First-principles data

At the VASP (PBE+U) level, GaN:Ge shows a level above the valence edge of 1.640 eV, a log10 of the hole capture coefficient of -13.5 cm³/s and a radiative electron capture coefficient of 0.164 10⁻¹³ cm³/s.